Formula	Space group	Case	Method	N_unpaired (q = +1)	N_unpaired (q = 0)	N_unpaired (q = -1)
beta-GeSe2	P21/c	Sb on Ge's site, site 4e at 0.16 0.5 0.3	r2SCAN+rVV10 with HSE06 band edges	0.00	1	0.00